[DFT (PBE)] Al₃P₂As (Imm2, orthorhombic) (remark: doubtful): conduction-band effective mass = 0.33 m_0